Crystal	Symmetry	Functional	Remark	Mixing energy relative to LaYbS3 and LaYbSe3 in the Cmcm structure [meV atom⁻¹]
LaYbSe2S	Cmc2_1	HSE	doubtful: it includes the strain energy of another functional's geometry	24.32